Computed values

According to r2SCAN meta-GGA, CrCoRuSi (space group F-43m) has a mass per unit volume of 8.35 g/cm³, a decomposition energy (negative if stable) of 84 meV atom⁻¹, a cohesive energy (E_coh) of 5.13 eV atom⁻¹ and a density of states at the Fermi level of 0.49 per eV per atom.
According to r2SCAN meta-GGA, low-temperature phase MnBi has a mass per unit volume of 9.01 g/cm³, a decomposition energy (negative if stable) of -45 meV atom⁻¹, a cohesive energy (E_coh) of 2.80 eV atom⁻¹ and a density of states at the Fermi level of 0.38 per eV per atom. Experimentally, it has a density of 9040 kg/m³ (NiAs type).
At the r2SCAN meta-GGA level, monoclinic Ba₃IrO₆ (space group P2₁/c, monoclinic) shows a mass per unit volume of 6.91 g/cm³, a decomposition energy (negative if stable) of 9 meV atom⁻¹ and a cohesive energy (E_coh) of 5.25 eV atom⁻¹.
At the r2SCAN meta-GGA level, bcc Nb shows a mass per unit volume of 8.57 g/cm³, a cohesive energy (E_coh) of 6.43 eV atom⁻¹ and a density of states at the Fermi level of 1.418 per eV per atom. Experiment gives it a density of 8.57 g/cm³ (bc cubic, 293 K) and a cohesive energy of 7.47 eV per atom (sublimation energy).
According to r²SCAN+rVV10, ScAlZrSe5 (space group C2/m) has a mass per unit volume of 4.56 g/cm³, a decomposition energy (negative if stable) of 30 meV atom⁻¹ and a cohesive energy (E_coh) of 4.92 eV atom⁻¹.
According to r²SCAN+rVV10, monoclinic Cu₃HgS₈ (space group C2/m, monoclinic) has a mass per unit volume of 5.11 g/cm³, a decomposition energy (negative if stable) of 55 meV atom⁻¹, a cohesive energy (E_coh) of 3.29 eV atom⁻¹ and a density of states at the Fermi level of 0.37 per eV per atom.
According to r²SCAN+rVV10, monoclinic Ge₃Se₇ (space group C2, monoclinic) has a mass per unit volume of 4.59 g/cm³, a decomposition energy (negative if stable) of 10 meV atom⁻¹ and a cohesive energy (E_coh) of 3.37 eV atom⁻¹. In the lab, Ge0.30Se0.70 (alloy, amorphous) shows a density of 4.34 g/cm³.
At the r2SCAN meta-GGA level, Sc2GaB2 (space group P-3m1) shows a mass per unit volume of 4.19 g/cm³, a decomposition energy (negative if stable) of 237 meV atom⁻¹, a cohesive energy (E_coh) of 5.23 eV atom⁻¹ and a density of states at the Fermi level of 0.61 per eV per atom.